- L21 CuAuZn₂, r2SCAN structure: LAK + Boltzmann transport with a constant relaxation time (remark: the same calculation in r2SCAN missed its lab check on Hall coefficients for a constant mean free path; the lattice has imaginary phonons at 295 K in one or more functionals) ordinary RH (295 K, B → 0) 0.426 ×10⁻¹⁰ m³/C
- amorphous InGaZnO₄ with a surface OH density of 6.9 nm⁻², C atom (bonded to 2 H, C and In; one of 3 alike) of intact adsorbed InEt3, coverage 0.86 per nm²: r2SCAN ΔSCF on r2SCAN+rVV10 geometries (remark: its lab check passed, but had no case like this; one small patch, and a learned potential made the glass; the surface is metastable, as it has a lower form) C 1s core ionization energy (relative to the vacuum level of the surface with no adsorbate, calibrated using one experimental peak) 288.11 eV
- the aqueous equilibrium [BiF4(H2O)]⁻ + F⁻ ⇌ [BiF5]²⁻ + H2O: ωB97M-V/SMD//B3LYP-D4 with 12 explicit outer waters (remark: this method missed its lab check; the method's mean absolute error on like measurements is 1.8 log units) base-10 logarithm of the binding constant K at 25 °C 0.1, standard-state reaction Gibbs free energy (25 °C) -0.8 kJ mol⁻¹
- elementary step *Al(N(CH₃)₂)2Br → *Al(N(CH₃)₂)Br + *N(CH₃)₂ over the Al-terminated Al₃Ta (110) facet: RPBE//rev-vdW-DF2 reaction barrier measured from the adsorbed reactant 0.94 eV, transition-state energy relative to the gas-phase reactant -0.62 eV
- α-cristobalite SiO₂(101) surface with 4.9 F atoms per nm², Si atom (bonded to N and 3 C) of intact adsorbed SiMe3(NMe2), coverage 0.61 per nm²: r2SCAN ΔSCF on r2SCAN+rVV10 geometries (remark: not checked against measurements) Si 2p3/2 binding energy shift with respect to Si bound to one N and 3 C in gaseous (dimethylamino)trimethylsilane 1.31 eV, initial-state part of the Si 2p3/2 shift (relative to Si bonded to N and 3 C in gaseous SiMe3(NMe2)) 1.95 eV, final-state (screening) part of the Si 2p3/2 shift (relative to Si bonded to N and 3 C in gaseous SiMe3(NMe2)) -0.64 eV
- uncovered (111) face of rhodium, C atom (bonded to 3 H and N; one of 3 alike) of intact adsorbed NMe3, coverage 1.01 per nm²: PBEsol ΔSCF on r2SCAN+rVV10 geometries (remark: its lab check passed, but had no case like this) binding energy of the C 1s photoemission line (zero at the Fermi level, calibrated using one measured line) 285.34 eV
- clean monoclinic ZrO₂(-111) slab, surface Zr atom (bonded to 6 O, and to N of the adsorbate; 0.9 Å below the adsorbate-free surface's top heavy atom; one of 2 alike) beside intact adsorbed HfCp(NMe2)3, coverage 0.75 per nm²: PBEsol ΔSCF on r2SCAN+rVV10 geometries (remark: its lab check passed, but had no case like this; less sure for a transition metal in a compound) zirconium 3d5/2 core-electron binding energy shift (ΔCEBE) from the same level in the substrate -0.29 eV
- amorphous In-Ga-Zn oxide (In:Ga:Zn = 1:2:1), O atom (neighbours Ga at 1.85 Å (which has 4 O), Ga at 1.86 Å (4 O), Ga at 2.01 Å (6 O)), defect-free, quenched sample 3, 1 eV broadening, energy scale calibrated to ZnO's measured peak: LAK with a full core hole on r2SCAN geometries (remark: not checked against measurements; a learned potential made the glass) oxygen K-edge photoabsorption cross section at peak 1 of 3 1.26 Mb, O K-edge XANES peak height (absolute cross section, 2nd of 3 peaks) 0.58 Mb, O K-edge XAS peak height (absolute cross section, 3rd of 3 peaks) 0.49 Mb
- amorphous In-Ga-Zn oxide (In:Ga:Zn = 2:2:1), O atom (bonded to 1 In, 1 Ga and 2 Zn; 3.64 Å from the defect) at interstitial H (charge -1; as H on metal; nearest metals Zn at 1.9 Å, In at 1.9 Å, In at 2.1 Å, In at 3.2 Å and In at 3.3 Å): DFT (r2SCAN) (remark: not checked against measurements; a learned potential made the glass; usually not the lowest form at this charge; without the cell's charged background, about 0.2 eV higher per unit of positive charge; with the core hole its sign may differ) initial-state ΔBE(O 1s) vs. the O mean in the defect-free film -0.06 eV, O 1s BE shift (initial state only, same atom, defective minus pristine) 0.19 eV
- uncovered (0001) face of ruthenium, surface Ru atom (bonded to 9 Ru, and to F of the adsorbate; level with the adsorbate-free surface's top heavy atom) beside intact adsorbed SiMe3F, coverage 0.99 per nm²: r2SCAN+rVV10 (remark: at best metastable, as a reacted form is lower) lower end of the Ru–Ru bond-length range 2.59 Å, longest Ru–Ru bond length 2.72 Å, Ru–F bond length to the adsorbate 2.36 Å
- the reaction SiH2F2* → SiHF2* + H* on Si/Ti-terminated C54-TiSi2(131) (axes a < b < c): r2SCAN+rVV10//rev-vdW-DF2 (remark: not checked against measurements) ΔEr (each adsorbed species calculated separately) -0.54 eV
- amorphous In-Ga-Zn-O (In:Ga:Zn = 4:2:3), O atom (bonded to 2 In and 1 Ga; 3.27 Å from the defect) at an O vacancy (charge +2; the missing O was bonded to 2 In and 1 Ga; nearest metals In at 2.3 Å, In at 2.3 Å, Ga at 2.4 Å, Zn at 2.6 Å and Zn at 3.4 Å): HSE06 on r2SCAN geometries (remark: such values missed their lab check; a learned potential made the glass) NQCC C_Q for ¹⁷O 5.76 MHz
- the gas-phase dissociative electron attachment e⁻ + ScMe → Sc + CH3⁻: r2SCAN-D4//ωB97X-D3(BJ) (remark: not checked against measurements) thermochemical threshold at 0 K 2.59 eV
- Si(110) slab with H atoms on the remaining surface sites, band of the Si-H stretch of SiH2 bonded to C and Si (2 modes per cell) at the reacting site after the step SiH3CH3(g) → SiH2CH3* + H* (at two bonded surface atoms (bare Si and bare Si)), 1.3 nm² cell: rev-vdW-DF2 (remark: not checked against measurements; the product may have lower forms) IIR per cell (E ⊥ surface) 3.5 km/mol
- an isolated pair of neutral He and Cd atoms, lowest electronic state found, spin-unrestricted: scalar-relativistic r2SCAN ⟨S²⟩ at 2.2 Å 0.00, ⟨S²⟩ at 2.4 Å 0.00, ⟨S²⟩ at 2.6 Å 0.00, ⟨S²⟩ at 2.8 Å 0.00, ⟨S²⟩ at 3 Å 0.00, ⟨S²⟩ at 3.25 Å 0.00
- H2 adsorbed on Mo(110) precovered with 10.7 O per nm², 1.12 nm² cell: rev-vdW-DF2 (remark: the layer has a lower arrangement that the search missed) net Bader charge of the adsorbate -0.07 e, Δφ on adsorption -0.09 eV, highest harmonic vibrational frequency of the adsorbate 2989 cm⁻¹
- HCl adsorbed on hydroxylated wurtzite ZnO(10-10), with 3.0 terminal OH, 3.0 bridging OH and 3.0 H2O per nm², coverage 0.75 per nm², reacted: split into Cl (unbound) and H (on O), 1 Cl-H bond opened: r2SCAN+rVV10 (remark: not checked against measurements; other products may be lower) adsorption energy of the reacted state relative to the gas-phase molecule (negative if exothermic) -1.22 eV
- zinc-blende SiC, As-for-C substitution, charge +1: DFT (r2SCAN) arsenic–silicon distance for the 4 closest silicon neighbors 2.19 Å, As–Si stretching force constant for the 4 nearest Si neighbors 15.2 eV/Å²
- bixbyite In₂O₃, Br-for-O substitution, in its lowest form at each charge: hybrid DFT (HSE06) (remark: the supercell may bias an open shell's anisotropy; not checked against measurements) ε(+3/+2) − E_VBM at ΔV/V = -1.5% (hydrostatic) 0.272 eV, ε(+3/+2) − E_VBM at ΔV/V = +1.5% (hydrostatic) 0.363 eV, ε(+3/+2) − E_VBM at -2% (001) biaxial strain, lowest-energy orientation 0.204 eV, ε(+3/+2) − E_VBM at +2% (001) biaxial strain, lowest-energy orientation 0.364 eV, thermodynamic transition level (+3/+2) relative to the valence band maximum, uniaxial stress along [110] giving -1% strain, energetically preferred orientation 0.317 eV, thermodynamic transition level (+3/+2) relative to the valence band maximum, uniaxial stress along [110] giving +1% strain, energetically preferred orientation 0.293 eV
- second intermediate in the aqueous oxidation of the Ge-Si bond of Ge(SiH3)(OH)2-SiH3 (a cluster model of SiGe) by HO2⁻, 1 further explicit water, etchant at 1 mol/L, multistep oxidation; at this point: with the bond broken and nothing in its place: B3LYP-D4/C-PCM Ge–Si_LG distance (LG: leaving group) 5.857 Å
- H₂S adsorption on fluorinated monoclinic HfO₂(001), bridging F coverage 7.6 nm⁻², coverage 0.95 per nm², intact: r2SCAN+rVV10 (remark: one of several forms of this termination; the surface is metastable, as it has a lower form) surface deformation energy 0.19 eV, E(adsorbate in adsorbed geometry) − E(relaxed free adsorbate) 0.01 eV, adsorbate-surface interaction energy relative to the deformed fragments -1.13 eV, adsorption energy contribution from nonlocal vdW correlation -0.20 eV, ΔZPVE upon adsorption 0.09 eV, highest harmonic wavenumber of the adsorbate 2678 cm⁻¹
- β-Ga₂O₃ (space group No. 12), Sn-for-Ga substitution, on the 4i site with 6 O neighbours at a mean 2.00 Å: r2SCAN with HSE06 band edges (remark: this method missed its lab check) maximum stable charge state 1 e, lowest thermodynamically stable charge state 0.00 e
- decomposition of surface-bound HCN to surface-bound CN and hydrogen adatom on W(110): rev-vdW-DF2 (remark: this method missed its lab check) reaction barrier measured from the adsorbed reactant 1.19 eV, transition-state energy relative to the gas-phase reactant -2.43 eV
- aqueous conversion of [Hg(NH3)(H2O)5]²⁺ (distorted octahedral, singlet) to [Hg(NH3)(H2O)3]²⁺ (seesaw, singlet), balanced by liquid water: LC-ωPBE-D3(BJ)/SMD//B3LYP-D4 with no outer waters (remark: not checked against measurements) standard Gibbs energy change at 25 °C -12.2 kJ mol⁻¹
- Os (space group No. 194), free-standing [0001] nanowire (d = 0.64 nm), 10 atoms per repeat: DFT (r2SCAN) (remark: magnetic here, unlike the bulk, perhaps spuriously; functionals differ widely on its moments) max. site magnetic moment 0.66 μ_B, minimum local magnetic moment (negative if antiparallel to the largest) -0.65 μ_B, sum of local magnetic moments per 10-atom cell 0.02 μ_B
- alpha-Al₂O₃, Nb-for-Al substitution, in its lowest form at each charge: hybrid DFT (HSE06) (remark: not checked against measurements) ΔE^f (q = +2, EF = Ev, hydrostatic, ΔV/V0 = -1.5%) 231 meV, ΔE^f (q = +2, EF = Ev, hydrostatic, ΔV/V0 = +1.5%) -224 meV, formation enthalpy change of the defect in charge state +2 with -2% equibiaxial strain in the (001) plane, Fermi energy at the valence-band edge 613 meV, formation enthalpy change of the defect in charge state +2 with +2% equibiaxial strain in the (001) plane, Fermi energy at the valence-band edge -152 meV, change in defect formation energy at -1% strain under uniaxial stress along [100] for charge state +2, most favorable orientation, Fermi level at the VBM 106 meV, change in defect formation energy at +1% strain under uniaxial stress along [100] for charge state +2, most favorable orientation, Fermi level at the VBM -28 meV
- Y-doped wurtzite AlN with Y on 16.7% of cation sites, (0001) film at 0% biaxial strain, one quasi-random Al40Y8N48 cell, uniform polarization reversal through the layered hexagonal structure: DFT (r2SCAN) (remark: not checked against measurements) ferroelectric switching barrier 402.1 meV per formula unit, E_reversed − E_initial (dopants fixed in place) 5.1 meV per formula unit
- vapor-phase ligand metathesis of SiBr₄ with AlH₃ giving SiHBr₃ and AlH₂Br: CCSD(T)//ωB97X-D3(BJ) (remark: not checked against measurements) enthalpy of reaction at 298 K -84.4 kJ mol⁻¹
- gaseous VO(NEt2)3: PBE0-D3(BJ) V-O internuclear separation (center-ligand) 1.571 Å, V-N internuclear separation (center-ligand) 1.852 Å, intrinsic atomic orbital charge on the central V 1.32 e, central-atom V charge from Bader charge analysis 2.10 e
- Al3Sc (space group Pm-3m), N migration by the interstitial mechanism: DFT (r2SCAN) (remark: not checked against measurements) migration barrier for 3D diffusion without ZPE correction 1.08 eV, migration energy for three-dimensional diffusion including zero-point energy 1.06 eV
- Si-terminated TaSi₂(10-12) slab with As substituted at one Si site 0.4 Å below the surface: rev-vdW-DF2 As z-coordinate relative to the top atoms of the clean slab (positive towards vacuum) -0.20 Å, As off-centering distance 0.18 Å, distance between As and the closest Si atom 2.59 Å, distance between As and the closest Ta atom 2.71 Å, atoms-in-molecules (AIM) charge of arsenic -0.64 e, maximum host-atom displacement Δr_max 0.07 Å
- gas-phase reaction Cu(nacnac)(PMe3) → Cu(nacnac) + PMe3, nacnac: N,N'-dimethyl-2,4-pentanediiminato: PBE0-D3(BJ) reactant Cu-P distance to the leaving group 2.135 Å, Wiberg-Mayer bond order to the leaving group (total) 0.50, relaxed force constant of the breaking bond 161 N/m, Q_Bader(L), L = leaving ligand, reactant geometry 0.16 e, ΔE_elec for dissociation into unrelaxed fragments 183 kJ mol⁻¹